First-principles data

## gas-phase reaction AlH2(OH) → AlH(OH) + H
a collision-limit estimate on r²SCAN-D4//PBE0-D3(BJ) results
remark: not checked against measurements
log10 of an upper bound on the high-pressure rate constant in s⁻¹ (200 °C): -20.4
log10 of an upper bound on the high-pressure rate constant in s⁻¹ (300 °C): -14.0
log10 of an upper bound on the high-pressure rate constant in s⁻¹ (400 °C): -9.4

## gas-phase reaction ZrF(OH)3 → Zr(OH)3 + F
a collision-limit estimate on ωB97M(2)//PBE0-D3(BJ) results
remark: not checked against measurements
log10 of an upper bound on the high-pressure rate constant in s⁻¹ (200 °C): -54.1
log10 of an upper bound on the high-pressure rate constant in s⁻¹ (300 °C): -41.8
log10 of an upper bound on the high-pressure rate constant in s⁻¹ (400 °C): -33.2

## Al(iPr-amd)(CH3)2 adsorbed on Al-terminated θ-CuAl2(001), iPr-amd: N,N'-diisopropylacetamidinate
detailed balance with unit sticking on r²SCAN+rVV10//rev-vdW-DF2 results
remark: the same calculation in rev-vdW-DF2 missed its lab check on binding energies
log10 of the desorption rate constant in s⁻¹ (200 °C): 10.3
log10 of the desorption rate constant in s⁻¹ (300 °C): 12.4
log10 of the desorption rate constant in s⁻¹ (400 °C): 13.8

## fcc Rh(111) / 1 atomic plane of bcc Mo(110) / fcc Rh(111) junction, layers given from bottom to top, coincidence supercell of 6:5:6 surface cells, strain ≤ 3%, close-packed directions rotated by 19° then 19° from one crystal to the next, leads in twin orientation
DFT-r2SCAN results
remark: an idealized interface; a layer is distorted or partly rebuilt
net Bader charge per area of the lower Rh: -4.3 e/nm²
net Bader charge per area of the Mo: 8.6 e/nm²
net Bader charge per area of the upper Rh: -4.3 e/nm²